First-principles data

[PBEsol (partly with r2SCAN force constants) + T-matrix] MgO, Nb(Mg) center, neutral, 3 unpaired electrons (remark: not checked against measurements; leaves out scattering by the defect's spin or reorientation): first (lowest) phonon-scattering resonance frequency, from phase shifts, whether sharp or broad = 6.1 THz
[PBEsol (partly with r2SCAN force constants) + T-matrix] 3C-SiC, Cr(Si) center, neutral, 2 unpaired electrons (remark: not checked against measurements; leaves out scattering by the defect's spin or reorientation; from a small supercell, whose images affect the defect strongly): first (lowest) phonon-scattering resonance frequency, from phase shifts, whether sharp or broad = 6.6 THz
[HSE06 (partly with r2SCAN force constants) + T-matrix] GaAs, P(Ga) center, neutral (remark: not checked against measurements; from a small supercell, whose images affect the defect strongly; the force constants are rough): first (lowest) phonon-scattering resonance frequency, from phase shifts, whether sharp or broad = 1.4 THz
[r2SCAN + T-matrix] AlN, Sb(Al) center, charge -2 (remark: not checked against measurements; the defect's scattering is probably a little low; a charged defect's resonance can depend on the cell's size): first (lowest) phonon-scattering resonance frequency, from phase shifts, whether sharp or broad = 2.4 THz
[PBEsol (partly with r2SCAN force constants) + T-matrix] ZnTe (space group F-43m), C on Te's site, charge -2 (remark: not checked against measurements; the defect's scattering is probably a little low; a charged defect's resonance can depend on the cell's size): first (lowest) phonon-scattering resonance frequency, from phase shifts, whether sharp or broad = 2.3 THz
[PBEsol (partly with r2SCAN force constants) + T-matrix] alpha-Al2O3 (space group R-3c), interstitial Ni, charge +2, 2 unpaired electrons (remark: not checked against measurements; the defect's scattering is probably a little low; a charged defect's resonance can depend on the cell's size; leaves out scattering by the defect's spin or reorientation): first (lowest) phonon-scattering resonance frequency, from phase shifts, whether sharp or broad = 5.8 THz
[r2SCAN + T-matrix] beta-Si₃N₄, Sb(Si) center, charge +1 (remark: not checked against measurements; the defect's scattering is probably a little low; a charged defect's resonance can depend on the cell's size; this method makes the pure crystal's conductivity far too high): first (lowest) phonon-scattering resonance frequency, from phase shifts, whether sharp or broad = 4.3 THz
[HSE06 (partly with r2SCAN force constants) + T-matrix] monoclinic Ga₂O₃, C(Ga) center, tetrahedral Ga site, charge +1, C relaxed off the site (remark: not checked against measurements; the defect's scattering is probably a little low; a charged defect's resonance can depend on the cell's size): first (lowest) phonon-scattering resonance frequency, from phase shifts, whether sharp or broad = 3.1 THz